| crystal | space group | functional | K (self-consistent r2SCAN+SOC) [MJ/m³] | MCA energy per magnetic atom calculated self-consistently with r²SCAN [meV] |
|---|---|---|---|---|
| Fe5OsAl2 intermetallic | No. 115 | r2SCAN with spin-orbit coupling, self-consistent | 0.77 | 0.095 |